Calculated properties

PBE run on rhombohedral ordered Ge0.5Si2.5N4 (R-3m), C on the N site (next to 4 Si), 6.25% C-doped (remark: doubtful) finished: total spin magnetic moment of the cell = 0.120 Bohr magnetons, largest local spin magnetic moment μ_spin = 0.024 Bohr magnetons
LDA run on marcasite ferrous disulfide (Pnnm), neutral S antisite on the Fe site, calculated in a cell of 24 atoms (remark: doubtful: the moment doesn't fit the electron count, so bands are partly filled on this k-mesh) finished: total spin magnetic moment of the cell = 1.475 Bohr magnetons, largest local spin magnetic moment μ_spin = 0.290 Bohr magnetons
revPBE run on anhydrous lithium hydroxide (LiOH), neutral Li vacancy in a sheet, calculated in a cell of 24 atoms finished: total spin magnetic moment of the cell = 1 Bohr magnetons, largest local spin magnetic moment μ_spin = 0.083 Bohr magnetons
PBEsol run on rhombohedral Mg1 O6 Si2 Zn1 (R3), In on the Mg site, site fraction 1/4 (remark: doubtful) finished: total spin magnetic moment of the cell = 0.411 Bohr magnetons, largest local spin magnetic moment μ_spin = 0.133 Bohr magnetons
PBEsol+U run on monoclinic ordered Hf0.5Ti0.5O2 (Cm), Nb on the Ti site (6-fold site), 16.7% Nb-doped finished: total spin magnetic moment of the cell = 1 Bohr magnetons, largest local spin magnetic moment μ_spin = 0.377 Bohr magnetons
PBE+D3 run on trigonal S2 Se1 Zn3 (P3m1), neutral Zn vacancy (site 2 of 6), calculated in a cell of 36 atoms (remark: doubtful: the moment doesn't fit the electron count, so bands are partly filled on this k-mesh) finished: total spin magnetic moment of the cell = 0.647 Bohr magnetons, largest local spin magnetic moment μ_spin = 0.108 Bohr magnetons
PBE+D3(BJ) run on trigonal ordered In0.5Ga0.5Se (P-3m1), Cd on the In site, site fraction 1/8 (remark: doubtful: the moment doesn't fit the electron count, so bands are partly filled on this k-mesh) finished: total spin magnetic moment of the cell = 0.554 Bohr magnetons, largest local spin magnetic moment μ_spin = 0.030 Bohr magnetons
r2SCAN run on cubic O6 Se2 Sn1 (Pa-3), Al on the Sn site, site fraction 1/4 finished: total spin magnetic moment of the cell = 0.999 Bohr magnetons, largest local spin magnetic moment μ_spin = 0.093 Bohr magnetons
r2SCAN run on trigonal ordered ZnS0.875Se0.125 (P3m1), Li on the Zn site (site 4 of 8), 12.5% Li-doped (remark: doubtful: the moment doesn't fit the electron count, so bands are partly filled on this k-mesh) finished: total spin magnetic moment of the cell = 0.703 Bohr magnetons, largest local spin magnetic moment μ_spin = 0.365 Bohr magnetons
HSE06 run on vacancy-ordered double perovskite caesium hafnium chloride, Te on the Cl site, site fraction 1/24 finished: total spin magnetic moment of the cell = 1 Bohr magnetons, largest local spin magnetic moment μ_spin = 0.476 Bohr magnetons
LDA run on diarsenic triselenide (As2Se3), I on the Se site (site 1 of 3) in a sheet, 16.7% I-doped (remark: doubtful) finished: total spin magnetic moment of the cell = 0.003 Bohr magnetons, largest local spin magnetic moment μ_spin = 0.001 Bohr magnetons
SCAN run on monoclinic ordered Sc0.6In0.4N (C2/m), Ti on the Sc site (site 1 of 2), 16.7% Ti-doped finished: total spin magnetic moment of the cell = 0.905 Bohr magnetons, largest local spin magnetic moment μ_spin = 0.631 Bohr magnetons
vdW-DF run on spinel cadmium dichromium tetraoxide, Al on the Cd site, site fraction 1/4 (remark: doubtful: the moment doesn't fit the electron count, so bands are partly filled on this k-mesh) finished: total spin magnetic moment of the cell = 24.09 Bohr magnetons, largest local spin magnetic moment μ_spin = 2.861 Bohr magnetons
r2SCAN run on wurtzite boron nitride, S on the N site, site fraction 1/18 (remark: doubtful) finished: total spin magnetic moment of the cell = 0.312 Bohr magnetons, largest local spin magnetic moment μ_spin = 0.018 Bohr magnetons
PBEsol run on rock-salt barium monosulfide, Br on the S site, site fraction 1/16 (remark: doubtful) finished: total spin magnetic moment of the cell = 0.254 Bohr magnetons, largest local spin magnetic moment μ_spin = 0.005 Bohr magnetons
vdW-DF-C09 run on orthorhombic Al3 As1 N1 P1 (Imm2), neutral N vacancy, calculated in a cell of 30 atoms (remark: doubtful: the moment doesn't fit the electron count, so bands are partly filled on this k-mesh) finished: total spin magnetic moment of the cell = 0.858 Bohr magnetons, largest local spin magnetic moment μ_spin = 0.101 Bohr magnetons
vdW-DF-cx run on orthorhombic Hf1 O8 Ti2 Zr1 (Pmm2), In on the Ti site (site 1 of 2), site fraction 1/4 (remark: doubtful) finished: total spin magnetic moment of the cell = 0.158 Bohr magnetons, largest local spin magnetic moment μ_spin = 0.037 Bohr magnetons
PBEsol run on Hf3ZrO8 (Pmm2), N substituting for O (site 2 of 6), 3.12% N finished: total spin magnetic moment of the cell = 1 Bohr magnetons
LDA run on orthorhombic Cd2 S3 Zn1 (Cmc2_1), neutral Cd vacancy (site 2 of 2), calculated in a cell of 24 atoms (remark: doubtful: the moment doesn't fit the electron count, so bands are partly filled on this k-mesh) finished: total spin magnetic moment of the cell = 1.302 Bohr magnetons, largest local spin magnetic moment μ_spin = 0.287 Bohr magnetons
PBE run on trigonal ordered Ga0.5Al0.5N (P3m1), neutral Ga self-interstitial, calculated in a cell of 36 atoms (remark: doubtful) finished: total spin magnetic moment of the cell = 0.482 Bohr magnetons, largest local spin magnetic moment μ_spin = 0.089 Bohr magnetons
PBE+D3(BJ) run on orthorhombic caesium triiodide (CsI3) (Pnma), Te on the I site (4-fold site), 4.17% Te-doped finished: total spin magnetic moment of the cell = 1 Bohr magnetons, largest local spin magnetic moment μ_spin = 0.356 Bohr magnetons
PBE+D3(BJ) run on tetragonal bismuth(V) fluoride (BiF5) (I4/m), neutral F vacancy (1-fold site), calculated in a cell of 24 atoms finished: total spin magnetic moment of the cell = 1 Bohr magnetons, largest local spin magnetic moment μ_spin = 0.266 Bohr magnetons
PBE+D4 run on SiO2 (I41/amd), N substituting for O, 12.5% N finished: total spin magnetic moment of the cell = 1 Bohr magnetons, largest local spin magnetic moment μ_spin = 0.904 Bohr magnetons
PBE+D3(BJ) run on trigonal gallium monophosphide (GaP) (P3m1), Si on the P site, site fraction 1/18 (remark: doubtful) finished: total spin magnetic moment of the cell = 0.000 Bohr magnetons, largest local spin magnetic moment μ_spin = 0.000 Bohr magnetons
r2SCAN run on Y3ScIn2N6 (Pmmm), neutral In vacancy, 24-atom cell (remark: doubtful: the moment doesn't fit the electron count, so bands are partly filled on this k-mesh) finished: total spin magnetic moment of the cell = 2.844 Bohr magnetons, largest local spin magnetic moment μ_spin = 0.479 Bohr magnetons
vdW-DF-cx run on BaSnF4 (P4/nmm), neutral F vacancy (next to 1 Sn), 24-atom cell (remark: doubtful) finished: total spin magnetic moment of the cell = 0.333 Bohr magnetons, largest local spin magnetic moment μ_spin = 0.147 Bohr magnetons
PBE run on monoclinic N6 Sc5 Y1 (C2/m), neutral Sc vacancy (site 1 of 3), calculated in a cell of 24 atoms (remark: doubtful) finished: total spin magnetic moment of the cell = 0.152 Bohr magnetons, largest local spin magnetic moment μ_spin = 0.017 Bohr magnetons
r2SCAN+D3(BJ)-ATM run on monoclinic Lu2 Nb1 O8 Ta1 (P2), P on the O site (site 2 of 4), site fraction 1/16 finished: total spin magnetic moment of the cell = 1 Bohr magnetons, largest local spin magnetic moment μ_spin = 0.404 Bohr magnetons
rVV10 run on graphite (carbon) (P6_3/mmc), neutral H at an interstitial site, calculated in a cell of 48 atoms (remark: doubtful: the moment doesn't fit the electron count, so bands are partly filled on this k-mesh) finished: total spin magnetic moment of the cell = 0.572 Bohr magnetons, largest local spin magnetic moment μ_spin = 0.041 Bohr magnetons
HSE06 run on monoclinic Cl2 Li5 P1 (P2/m), neutral Li vacancy (site 3 of 5), calculated in a cell of 32 atoms (remark: doubtful) finished: total spin magnetic moment of the cell = 1 Bohr magnetons
RPBE run on monoclinic ordered In0.8Ga0.2P (Cm), neutral In vacancy (site 4 of 4), calculated in a cell of 30 atoms (remark: doubtful) finished: total spin magnetic moment of the cell = 1 Bohr magnetons
revPBE+D3 run on orthorhombic Mg2 S3 Zn1 (Immm), Au on the Zn site, site fraction 1/5 (remark: doubtful) finished: total spin magnetic moment of the cell = 0.000 Bohr magnetons, largest local spin magnetic moment μ_spin = 0.000 Bohr magnetons